{"compound": "Fm-3m MgO(100) on R-3m KHoS2(0001), fit 2", "method": "r²SCAN+rVV10", "separation work [J/m^2]": 0.160, "shortest distance across the interface [Å]": 3.58, "interface dipole [eV]": 0.0945}
{"compound": "Pt (111) (Fm-3m)/HfSi2 (021) (Cmcm) stack", "method": "r²SCAN+rVV10", "separation work [J/m^2]": 4.42, "shortest distance across the interface [Å]": 2.25, "Φ(Pt) − Φ(HfSi2) [eV]": 0.983}
{"compound": "Nb (110) on Ti-terminated Ti3AlC2 (0001)", "method": "r²SCAN+rVV10", "ideal work of separation (W_sep) [J/m^2]": 4.39, "adhesion work (no more than twice the surface energy of the metal) [J/m^2]": 4.39, "Young–Dupré contact angle [deg]": 39.5, "interfacial spacing d [Å]": 2.55}
{"compound": "P4/nmm ZrS(001) on Pm-3m RuAl(110)", "method": "r²SCAN+rVV10", "separation work [J/m^2]": 1.93, "shortest distance across the interface [Å]": 2.25, "Φ(ZrS) − Φ(RuAl) [eV]": -1.48}
{"compound": "SrSe (100) (Fm-3m)/HgCdTe2 (001) (P-4m2) [zincblende (100)] stack", "method": "r²SCAN+rVV10", "separation work [J/m^2]": 0.494, "shortest distance across the interface [Å]": 2.94, "interface dipole [eV]": -0.830}
{"compound": "BN (0001) (P63/mmc)/Ba2ZrO4 (001) (I4/mmm) stack", "method": "r²SCAN+rVV10", "separation work [J/m^2]": 0.401, "shortest distance across the interface [Å]": 3.02, "interface dipole [eV]": -0.103}
{"compound": "SrSn (010) (Cmcm)/SiO2 (01-11) (P3221) stack", "method": "r²SCAN+rVV10", "remark": "this method failed a lab check: work of separation", "separation work [J/m^2]": 1.08}
{"compound": "TiSi2 (001) (Fddd)/SrSnO3 (010) (Pnma) stack", "method": "r²SCAN+rVV10", "remark": "this method failed a lab check: work of separation", "separation work [J/m^2]": 2.31}
{"compound": "C2/c LuNbO4(110) on P42/mnm SnO2(100)", "method": "r²SCAN+rVV10", "separation work [J/m^2]": 1.51, "shortest distance across the interface [Å]": 2.05, "interface dipole [eV]": -1.83}
{"compound": "InSb (110) (F-43m)/GeAsSe (001) (Pnna) stack", "method": "r²SCAN+rVV10", "separation work [J/m^2]": 0.183, "shortest distance across the interface [Å]": 3.45, "interface dipole [eV]": -0.0610}
{"compound": "SnO2 (100) (P42/mnm)/LaAlO3 (110) (Pm-3m) stack", "method": "r²SCAN+rVV10", "separation work [J/m^2]": 2.12, "shortest distance across the interface [Å]": 1.83, "interface dipole [eV]": 1.64}
{"compound": "F-43m InP(100) on Cmcm SnSe(010)", "method": "r²SCAN+rVV10", "separation work [J/m^2]": 0.540, "shortest distance across the interface [Å]": 2.79, "interface dipole [eV]": 0.289}
{"compound": "I4/mmm In(110) on Pna21 ZnGeN2(010)", "method": "r²SCAN+rVV10", "remark": "this method failed a lab check: work of separation", "separation work [J/m^2]": 1.43}
{"compound": "TiRu (110) (Pm-3m)/MgO (100) (Fm-3m) stack", "method": "r²SCAN+rVV10", "remark": "this method failed a lab check: work of separation", "separation work [J/m^2]": 1.30}
{"compound": "F-43m InP(100) on I4/m Ga2Te5(121)", "method": "r²SCAN+rVV10", "separation work [J/m^2]": 0.721, "shortest distance across the interface [Å]": 2.31, "interface dipole [eV]": -0.398}
{"compound": "YSi2 (11-20) (P6/mmm)/MoTe2 (0001) (P63/mmc) stack", "method": "r²SCAN+rVV10", "remark": "this method failed a lab check: work of separation", "separation work [J/m^2]": 0.447}
{"compound": "CdO (100) (Fm-3m)/SiO2 (10-11) (P3221) stack, fit 2", "method": "r²SCAN+rVV10", "separation work [J/m^2]": 1.59, "shortest distance across the interface [Å]": 1.64, "interface dipole [eV]": -2.29}
{"compound": "BaS (100) (Fm-3m)/SrSe (100) (Fm-3m) stack", "method": "r²SCAN+rVV10", "separation work [J/m^2]": 0.958, "shortest distance across the interface [Å]": 3.11, "interface dipole [eV]": -0.607}
{"compound": "CaS (100) (Fm-3m)/SiSe2 (010) (Ibam) stack, fit 2", "method": "r²SCAN+rVV10", "separation work [J/m^2]": 0.234, "shortest distance across the interface [Å]": 3.20, "interface dipole [eV]": 0.0620}
{"compound": "Ta4AlC3 (0001) (P63/mmc)/AlN (11-20) (P63mc) stack, fit 3", "method": "r²SCAN+rVV10", "remark": "this method failed a lab check: work of separation", "separation work [J/m^2]": 2.49}
{"compound": "KCl (110) (Fm-3m)/SnSe (100) (Pnma) stack, fit 2", "method": "r²SCAN+rVV10", "separation work [J/m^2]": 0.289, "shortest distance across the interface [Å]": 3.13, "interface dipole [eV]": -0.516}
{"compound": "Li3Sb (110) (Fm-3m)/Mg2Ge (110) (Fm-3m) stack, fit 2", "method": "r²SCAN+rVV10", "separation work [J/m^2]": 1.62, "shortest distance across the interface [Å]": 2.65, "interface dipole [eV]": 0.0299}
{"compound": "C2/m CuAl(10-1) on Pnma Sr2Si(010)", "method": "r²SCAN+rVV10", "remark": "this method failed a lab check: work of separation", "separation work [J/m^2]": 2.11}
{"compound": "LiF (100) (Fm-3m)/CaCrO4 (101) (I41/amd) stack", "method": "r²SCAN+rVV10", "separation work [J/m^2]": 0.468, "shortest distance across the interface [Å]": 2.19, "interface dipole [eV]": 0.00777}
{"compound": "SrF2 (110) (Fm-3m)/Ca2SnO4 (010) (Pbam) stack", "method": "r²SCAN+rVV10", "separation work [J/m^2]": 1.31, "shortest distance across the interface [Å]": 2.34, "interface dipole [eV]": -0.0117}
{"compound": "HfN (100) (Fm-3m)/MgF2 (100) (P42/mnm) stack", "method": "r²SCAN+rVV10", "remark": "this method failed a lab check: work of separation", "separation work [J/m^2]": 0.866}
{"compound": "P42/mnm MgF2(100) on C2/m Zn2V2O7(111)", "method": "r²SCAN+rVV10", "separation work [J/m^2]": 1.01, "shortest distance across the interface [Å]": 2.03, "interface dipole [eV]": 0.523}
{"compound": "P-3m1 TiSe2(0001) on Fm-3m Na2Te(111)", "method": "r²SCAN+rVV10", "remark": "this method failed a lab check: work of separation", "separation work [J/m^2]": 0.335}
{"compound": "Al (111) (Fm-3m)/B4C (010) (Cm) stack", "method": "r²SCAN+rVV10", "remark": "this method failed a lab check: work of separation", "separation work [J/m^2]": 3.25}
{"compound": "Au (100) (Fm-3m)/PbF4 (001) (I4/mmm) stack", "method": "r²SCAN+rVV10", "remark": "this method failed a lab check: work of separation", "separation work [J/m^2]": 1.06}
{"compound": "NaF (100) (Fm-3m)/AlInN2 (010) (Pmc21) [wurtzite (10-10)] stack", "method": "r²SCAN+rVV10", "separation work [J/m^2]": 0.654, "shortest distance across the interface [Å]": 2.27, "interface dipole [eV]": -1.75}
{"compound": "KNdS2 (10-14) (R-3m)/PbS (100) (Fm-3m) stack", "method": "r²SCAN+rVV10", "separation work [J/m^2]": 0.881, "shortest distance across the interface [Å]": 2.87, "interface dipole [eV]": -0.674}